First-principles data

We ran DFT-r2SCAN on the Th-Sc compound ThSc (space group P4/mmm) (remark: doubtful: the cell and its end members may not have kept one structure) and found that its energy of mixing from Th and Sc in the Fm-3m structure is -10.32 meV/atom.